DFT results

A Ti atom (in C6H18N3Ti; bonded to 3 N, and to 3 N of the surface) of the adsorbed product of the step N-Ti(NEtMe)3* + NH3 → N-Ti(NH2)(NEtMe)2* + HNEtMe (earlier: Ti(NEtMe)4 binds at N-H and loses NEtMe as HNEtMe) on TiN(111), with a full layer of NH in the places of the next N (coverage 1.08 per nm²) was studied in PBEsol ΔSCF on r2SCAN+rVV10 geometries (remark: its lab check passed, but had no case like this; an idealized termination; its calibration, in a metal, may not carry over; the product may have lower forms; less sure for a transition metal in a compound), where its Ti 2p3/2 core-level binding energy (CLBE, Fermi-level reference, aligned to one measured peak) equals 455.60 eV.
A surface Ti atom (bonded to 7 Si, and to O and C of the adsorbate; level with the adsorbate-free surface's top heavy atom) beside intact adsorbed COS on pristine C54 TiSi<sub>2</sub>(001) (at a coverage of 0.64/nm²) was studied in r2SCAN ΔSCF on r2SCAN+rVV10 geometries (remark: its lab check passed, but had no case like this; the thin slab distorts; the surface is metastable, as it has a lower form; partly dissociated, with a bond stretched by over 18%; its calibration, in a metal, may not carry over), where its Ti 2p3/2 core-level binding energy (CLBE, Fermi-level reference, aligned to one measured peak) equals 454.01 eV.
A surface Ti atom (bonded to 6 O; 1.6 Å below the adsorbate-free surface's top heavy atom) beside reacted MeSO3H (split into CH3O3S (on Ti) and H (on O)) on surface-hydroxylated anatase TiO<sub>2</sub>(001) (4.7 OH_t/nm²) (at a coverage of 0.78/nm²) was studied in HSE06 ΔSCF on r2SCAN+rVV10 geometries (remark: its lab check passed, but had no case like this; the real surface's full reconstruction is left out; its calibration, in a metal, may not carry over; other products may be lower; less sure for a transition metal in a compound), where its Ti 2p3/2 BE (vs. E<sub>vac</sub> of the adsorbate-free surface, one-point calibration to experiment) equals 463.60 eV.
A surface Ti atom (bonded to 12 Ti, and to W of the adsorbate; 0.6 Å below the adsorbate-free surface's top heavy atom) beside the adsorbed product of the step WCl5 → WCl4* + Cl* on adsorbate-free Ti(0001) (at a coverage of 0.84/nm²) was studied in RPBE ΔSCF on r2SCAN+rVV10 geometries (remark: its lab check passed, but had no case like this; the product may have lower forms), where its Ti 2p3/2 core-level binding energy (CLBE, Fermi-level reference, aligned to one measured peak) equals 453.09 eV and its Ti 2p3/2 CLS relative to the substrate component equals -0.64 eV.